Calculated properties

Cl1 O4 Sb3 (space group #13)
functional: r²SCAN + SOC
valence spin splitting: 0.00 meV
valence spin splitting coefficient α: 0.00 eV Å
conduction spin splitting: 0.00 meV
conduction spin splitting coefficient α: 0.00 eV Å

C₁₃H₁₁ClO₃S (space group #2)
functional: r²SCAN + SOC
valence spin splitting: 0.00 meV
valence spin splitting coefficient α: 0.00 eV Å
conduction spin splitting: 0.00 meV
conduction spin splitting coefficient α: 0.00 eV Å

C₆H₈N₂O₃ (space group #2)
functional: r²SCAN + SOC
valence spin splitting: 0.00 meV
valence spin splitting coefficient α: 0.00 eV Å
conduction spin splitting: 0.00 meV
conduction spin splitting coefficient α: 0.00 eV Å

C6H4CuNO2 (space group Fdd2)
functional: r²SCAN + SOC
valence spin splitting: 1 meV
conduction spin splitting: 0.00 meV

C2 Na2 (space group #71)
functional: r²SCAN + SOC
valence spin splitting: 0.00 meV
valence spin splitting coefficient α: 0.00 eV Å
conduction spin splitting: 0.00 meV
conduction spin splitting coefficient α: 0.00 eV Å

Ce1 Se4 Tl4 (space group #12)
functional: r²SCAN + SOC
valence spin splitting: 0.00 meV
valence spin splitting coefficient α: 0.00 eV Å
conduction spin splitting: 0.00 meV
conduction spin splitting coefficient α: 0.00 eV Å

BaAgAuSe2 (space group Cmme)
functional: r²SCAN + SOC
valence spin splitting: 0.00 meV
valence spin splitting coefficient α: 0.00 eV Å
conduction spin splitting: 0.00 meV
conduction spin splitting coefficient α: 0.00 eV Å

Br6 Cs1 Ti1 Tl1 (space group #149)
functional: r²SCAN + SOC
valence spin splitting: 140 meV
conduction spin splitting: 31 meV

Ag2 F8 Pb1 Ti1 (space group #10)
functional: r²SCAN + SOC
valence spin splitting: 0.00 meV
valence spin splitting coefficient α: 0.00 eV Å
conduction spin splitting: 0.00 meV
conduction spin splitting coefficient α: 0.00 eV Å

ordered Sr₂.₅Ca₀.₅Sb₂ (space group #12)
functional: r²SCAN + SOC
valence spin splitting: 0.00 meV
valence spin splitting coefficient α: 0.00 eV Å
conduction spin splitting: 0.00 meV
conduction spin splitting coefficient α: 0.00 eV Å

RbK3Zn2H8 (space group P-3m1)
functional: r²SCAN + SOC
valence spin splitting: 0.00 meV
valence spin splitting coefficient α: 0.00 eV Å
conduction spin splitting: 0.00 meV
conduction spin splitting coefficient α: 0.00 eV Å

tetragonal PCl₅
functional: r²SCAN + SOC
valence spin splitting: 0.00 meV
valence spin splitting coefficient α: 0.00 eV Å
conduction spin splitting: 0.00 meV
conduction spin splitting coefficient α: 0.00 eV Å

C₁₇H₁₇NO₄Zn (space group #5)
functional: r²SCAN + SOC
valence spin splitting: 0.00 meV
conduction spin splitting: 0.00 meV

Ag2 Cs1 F6 Ga1 (space group #148)
functional: r²SCAN + SOC
valence spin splitting: 0.00 meV
valence spin splitting coefficient α: 0.00 eV Å
conduction spin splitting: 0.00 meV
conduction spin splitting coefficient α: 0.00 eV Å

Ag3InF6 (space group P21/c)
functional: r²SCAN + SOC
valence spin splitting: 0.00 meV
valence spin splitting coefficient α: 0.00 eV Å
conduction spin splitting: 0.00 meV
conduction spin splitting coefficient α: 0.00 eV Å

Ga4 Mg1 O7 (space group #15)
functional: r²SCAN + SOC
valence spin splitting: 0.00 meV
valence spin splitting coefficient α: 0.00 eV Å
conduction spin splitting: 0.00 meV
conduction spin splitting coefficient α: 0.00 eV Å

Ge2 O7 Y2 (space group #12)
functional: r²SCAN + SOC
valence spin splitting: 0.00 meV
valence spin splitting coefficient α: 0.00 eV Å
conduction spin splitting: 0.00 meV
conduction spin splitting coefficient α: 0.00 eV Å

SrS3O10 (space group P21/c)
functional: r²SCAN + SOC
valence spin splitting: 0.00 meV
valence spin splitting coefficient α: 0.00 eV Å
conduction spin splitting: 0.00 meV
conduction spin splitting coefficient α: 0.00 eV Å

Li2 O3 Si1 (space group #36)
functional: r²SCAN + SOC
valence spin splitting: 0.00 meV
conduction spin splitting: 0.00 meV

Ac2 Cs3 S6 Y1 (space group #12)
functional: r²SCAN + SOC
valence spin splitting: 0.00 meV
valence spin splitting coefficient α: 0.00 eV Å
conduction spin splitting: 0.00 meV
conduction spin splitting coefficient α: 0.00 eV Å

Li1 O4 Se1 Tl1 (space group #173)
functional: r²SCAN + SOC
valence spin splitting: 0.00 meV
conduction spin splitting: 0.00 meV
conduction spin splitting coefficient α: 0.11 eV Å

As1 Cu1 Se2 (space group #33)
functional: r²SCAN + SOC
valence spin splitting: 17 meV
conduction spin splitting: 2 meV

Ca3MgSi2O8 (space group P21/c)
functional: r²SCAN + SOC
valence spin splitting: 0.00 meV
valence spin splitting coefficient α: 0.00 eV Å
conduction spin splitting: 0.00 meV
conduction spin splitting coefficient α: 0.00 eV Å

Rh1 Sc1 Zn4 (space group #216)
functional: r²SCAN + SOC
valence spin splitting: 12 meV
conduction spin splitting: 4 meV
conduction spin splitting coefficient α: 0.10 eV Å

Cs1 I5 Ra2 (space group #71)
functional: r²SCAN + SOC
valence spin splitting: 0.00 meV
valence spin splitting coefficient α: 0.00 eV Å
conduction spin splitting: 0.00 meV
conduction spin splitting coefficient α: 0.00 eV Å

Cl8 H2 Ta1 Tl1 (space group #2)
functional: r²SCAN + SOC
valence spin splitting: 0.00 meV
valence spin splitting coefficient α: 0.00 eV Å
conduction spin splitting: 0.00 meV
conduction spin splitting coefficient α: 0.00 eV Å

Al2 O7 Si2 (space group #12)
functional: r²SCAN + SOC
valence spin splitting: 0.00 meV
valence spin splitting coefficient α: 0.00 eV Å
conduction spin splitting: 0.00 meV
conduction spin splitting coefficient α: 0.00 eV Å

C₂₀H₁₅BrO₃S (space group #4)
functional: r²SCAN + SOC
valence spin splitting: 0.00 meV
conduction spin splitting: 0.00 meV

ordered Cs₀.₅K₀.₅C (space group #62)
functional: r²SCAN + SOC
valence spin splitting: 0.00 meV
valence spin splitting coefficient α: 0.00 eV Å
conduction spin splitting: 0.00 meV
conduction spin splitting coefficient α: 0.00 eV Å

Br1 N1 Ra2 (space group #166)
functional: r²SCAN + SOC
valence spin splitting: 0.00 meV
valence spin splitting coefficient α: 0.00 eV Å
conduction spin splitting: 0.00 meV
conduction spin splitting coefficient α: 0.00 eV Å

Ca4Te3I2 (space group C2/m)
functional: r²SCAN + SOC
valence spin splitting: 0.00 meV
valence spin splitting coefficient α: 0.00 eV Å
conduction spin splitting: 0.00 meV
conduction spin splitting coefficient α: 0.00 eV Å

BaCa3F8 (space group Pm-3m)
functional: r²SCAN + SOC
valence spin splitting: 0.00 meV
valence spin splitting coefficient α: 0.00 eV Å
conduction spin splitting: 0.00 meV
conduction spin splitting coefficient α: 0.00 eV Å